According to r2SCAN, B on the Si sublattice at the Σ3 (112)[1-10] symmetric tilt GB of CaF2-type CoSi2 (solute swapped for a Si atom 1.4 Å from the plane of the boundary, one per 1.04 nm² of boundary area) (remark: not checked against measurements) has a solute segregation energy, referenced to a substitutional site in bulk CoSi2 (negative values favour segregation) of -0.60 eV.

According to r2SCAN, Si-site S at the coincidence heterointerface of CoSi2(111) (Si termination) with TaN(0001) (WC prototype, N termination) (Γ = 1/0.86 atoms/nm², 7:12 interface supercell, twisted by 10.9°, TaN lattice strained -2.2% and -2.2%) (remark: not checked against measurements; an idealized interface, with no sites tried inside the TaN; a lower structure may exist; the clean interface may be only metastable) has an energy change on moving the solute from a substitutional site in bulk CoSi2 to the most stable segregation site of -0.64 eV.